Task: estimate the r2SCAN+rVV10 with HSE06 band edges result for a ScOBr/arsenene heterobilayer (remark: this method failed a lab check: barrier for holes).
Answer: VBO (bottom layer relative to the top layer) 2.44 eV

Q: What does r2SCAN+rVV10 with HSE06 band edges give for a PdS2/ZrS2 heterobilayer (remark: this method failed a lab check: barrier for holes)?
A: The VBO (bottom layer relative to the top layer) is -0.715 eV.

Q: What does r2SCAN+rVV10 with HSE06 band edges give for CdPSe3 on SnS2 (remark: this method failed a lab check: barrier for holes)?
A: The VBO (bottom layer relative to the top layer) is -1.14 eV.

Q: What does r2SCAN+rVV10 with HSE06 band edges give for PbI2 on MoSi2N4 (remark: this method failed a lab check: barrier for holes)?
A: The VBO (bottom layer relative to the top layer) is 0.823 eV.